r²SCAN+rVV10 predicts that the band of the antisymmetric C-H stretch of CH3 bonded to N (the lower in wavenumber of 2 such; 5 modes per cell) at the reacting site after the step O-H* + HfCp(NMe2)3 → O-Hf(C5H5)(NMe2)2* + HNMe2 on hydroxylated α-cristobalite SiO2(101) (single silanols, 4.9 OH/nm²) (supercell cross-section 1.6 nm²) (remark: such values missed their lab check in r2SCAN+rVV10; the product may have lower forms) has a harmonic vibrational frequency of the band's lowest mode of 2991 cm⁻¹, a ν̃_harm of the band's highest-wavenumber component of 3038 cm⁻¹, a harmonic vibrational frequency for an electric field normal to the surface of 2995 cm⁻¹ and a ν̃_harm for in-plane polarised light of 3008 cm⁻¹.